Task: estimate the r2SCAN meta-GGA result for MnPd4In (P21/m).
Answer: E_f -0.50 eV per atom

Q: What does r2SCAN meta-GGA give for WPtAg (I4mm)?
A: The E_f is -0.10 eV per atom.

Q: What does r2SCAN+D4 give for Ag7RhC32N24 (P1)?
A: The E_f is 0.51 eV per atom.

Q: What does r2SCAN meta-GGA give for Y2CuPO2 (P6_3/mmc, no. 194)?
A: The E_f is -2.59 eV per atom.